* orthorhombic La2Ir2Cu [Immm, #71]: GGA-PBEsol resistivity ρ at 300 K 38.8 micro-ohm cm
* tetragonal SrCuSi [P4/nmm, #129]: r²SCAN resistivity ρ at 300 K 25.9 micro-ohm cm